DFT results

Formula  Symmetry  System  Method  Remark  Defect formation enthalpy ΔH$_f$ [eV]
S$_2$SeTe$_2$Zn$_5$  I-4m2  neutral Se interstitial (Se$_\text{i}$), 30-site supercell, all Δμ = 0 relative to the elemental phases  PET-OMat-S (machine-learned potential)  -  1.55
ordered Hf$_{0.6}$Ti$_{0.4}$C  Immm  neutral C vacancy (V$_\text{C}$) (site 3 of 3), 30-site supercell, all Δμ = 0 relative to the elemental phases  PET-OMAD-S (machine-learned potential)  -  0.58
GeSi$_9$Sn$_4$  Cm  neutral Sn vacancy (V$_\text{Sn}$) (site 2 of 4), 42-site supercell, all Δμ = 0 relative to the elemental phases  GGA-PBEsol  -  -0.30
YAg5  F-43m  neutral Y vacancy, 24-atom cell, Ag-rich  PET-MAD-S 1.6 (machine-learned potential)  -  1.79
ordered Hf$_{0.5}$Ti$_{1.5}$C  P-3m1  neutral C vacancy (V$_\text{C}$) (next to 2 Hf and 4 Ti), 36-site supercell, all Δμ = 0 relative to the elemental phases  PET-OMAD-S (machine-learned potential)  -  2.80
HfNbPtS$_6$  P3m1  neutral S-on-Hf antisite (S$_\text{Hf}$), 36-site supercell, all Δμ = 0 relative to the elemental phases  HSE06+D3(BJ)  doubtful: it includes the strain energy of another functional's geometry  7.02
CaGeZn  P6$_3$/mmc  neutral Ca vacancy (V$_\text{Ca}$), 24-site supercell, all Δμ = 0 relative to the elemental phases  r²SCAN  -  3.49
Al$_2$GaY$_8$  P-1  neutral Ga interstitial (Ga$_\text{i}$), 33-site supercell, all Δμ = 0 relative to the elemental phases  PET-OMat-S (machine-learned potential)  -  -0.54
Cd$_2$InO$_8$Sc$_3$  Cm  neutral interstitial Li (Li$_\text{i}$), 28-site supercell, all Δμ = 0 relative to the elemental phases  LDA  doubtful: it includes the strain energy of another functional's geometry  -0.88
Zr4CuC2N  R-3m  neutral Zr vacancy (3-fold site), 32-atom cell, from the pure elements  r2SCAN+D3(BJ)-ATM  -  4.39
MnNa$_2$Se$_4$Sn  I-4  neutral Na vacancy (V$_\text{Na}$) (site 2 of 2), 32-site supercell, all Δμ = 0 relative to the elemental phases  r²SCAN  -  3.03
Ga$_4$LaPt$_6$  P-6m2  neutral Pt vacancy (V$_\text{Pt}$) (11-fold site), 33-site supercell, all Δμ = 0 relative to the elemental phases  HSE06  doubtful: it includes the strain energy of another functional's geometry  1.67
CoCuAl4  P3m1  neutral Co vacancy, 24-atom cell, from the pure elements  GGA-PBEsol  -  1.31
ordered Sc$_{0.75}$Ga$_{0.25}$N  Cmmm  neutral N vacancy (V$_\text{N}$) (next to 1 Ga and 5 Sc), 32-site supercell, all Δμ = 0 relative to the elemental phases  GGA-PBEsol  -  3.42
Al$_7$CoNi$_3$Rh$_3$  P1  neutral Co-on-Ni antisite (Co$_\text{Ni}$) (next to 8 Al, 2 Co and 4 Rh), 28-site supercell, all Δμ = 0 relative to the elemental phases  optB88-vdW  doubtful: it includes the strain energy of another functional's geometry  -0.09
AgCl$_3$Cs  I4/mmm  neutral Ag-on-Cl antisite (Ag$_\text{Cl}$) (5-fold site), 40-site supercell, all Δμ = 0 relative to the elemental phases  GGA-PBEsol  -  1.45
Se$_3$TaTeW  Imm2  neutral Te-on-Se antisite (Te$_\text{Se}$) (site 2 of 3), 24-site supercell, all Δμ = 0 relative to the elemental phases  PET-OMat-S (machine-learned potential)  doubtful: it includes the strain energy of another functional's geometry  0.77
PdScZn$_4$  F-43m  neutral interstitial H (H$_\text{i}$), 24-site supercell, all Δμ = 0 relative to the elemental phases  PET-OMAD-S (machine-learned potential)  -  0.76
AgAsCaO$_4$  Cmcm  neutral As-on-Ag antisite (As$_\text{Ag}$), 28-site supercell, all Δμ = 0 relative to the elemental phases  r2SCAN+D4  doubtful: it includes the strain energy of another functional's geometry  2.28
Ga$_3$Rh$_4$Sc  Pmmm  neutral Rh vacancy (V$_\text{Rh}$) (next to 6 Ga, 6 Rh and 2 Sc), 32-site supercell, all Δμ = 0 relative to the elemental phases  GGA-PBEsol  -  1.82
As$_3$Cd$_2$CsMg$_2$  Pmmm  neutral As vacancy (V$_\text{As}$) (4-fold site), 32-site supercell, all Δμ = 0 relative to the elemental phases  PET-OMat-S+D3(BJ) (machine-learned potential)  -  1.65
AgPtSc  P4/nmm  neutral Ag vacancy (V$_\text{Ag}$), 24-site supercell, all Δμ = 0 relative to the elemental phases  HSE06  doubtful: it includes the strain energy of another functional's geometry  1.20
AlMoN$_2$Ta$_2$  P4/nmm  neutral Al vacancy (V$_\text{Al}$), 48-site supercell, all Δμ = 0 relative to the elemental phases  r2SCAN+D3(BJ)  doubtful  -0.26
Se$_2$TaTe$_2$Zr  P-3m1  neutral Ta-on-Te antisite (Ta$_\text{Te}$), 24-site supercell, all Δμ = 0 relative to the elemental phases  r2SCAN+D3(BJ)  -  3.20
Cd$_2$Mg$_2$S$_3$Se  Cmmm  neutral interstitial H (H$_\text{i}$), 32-site supercell, all Δμ = 0 relative to the elemental phases  LDA  doubtful: it includes the strain energy of another functional's geometry  0.58
Hf$_2$Pt$_9$Sb  P4/mmm  neutral Pt vacancy (V$_\text{Pt}$) (site 2 of 4), 24-site supercell, all Δμ = 0 relative to the elemental phases  r2SCAN+rVV10  doubtful: it includes the strain energy of another functional's geometry  2.23
InMg$_2$NbRh$_4$  P4/mmm  neutral Rh vacancy (V$_\text{Rh}$), 32-site supercell, all Δμ = 0 relative to the elemental phases  MACE-MPA-0 (machine-learned potential)  -  1.65
SrMg8Zn4  I4/mmm  neutral N interstitial, 52-atom cell, from the pure elements  PET-OMat-S (machine-learned potential)  -  -1.81
F$_6$NbTi  Fm-3m  neutral Ti-on-Nb antisite (Ti$_\text{Nb}$), 32-site supercell, all Δμ = 0 relative to the elemental phases  r²SCAN  -  -2.68
AlNb$_2$O$_8$Sc  Cm  neutral Nb interstitial (Nb$_\text{i}$), 36-site supercell, all Δμ = 0 relative to the elemental phases  r²SCAN  -  2.65
OSe$_2$SnY  P4/nmm  neutral Se-on-Sn antisite (Se$_\text{Sn}$), 30-site supercell, all Δμ = 0 relative to the elemental phases  r2SCAN+D3(BJ)+SOC  doubtful: it includes the strain energy of another functional's geometry  1.57
ScZn$_2$  P-62m  neutral Zn vacancy (V$_\text{Zn}$) (next to 3 Sc and 6 Zn), 27-site supercell, μ_Sc at the Sc-rich limit  r2SCAN+D3(BJ)  -  0.74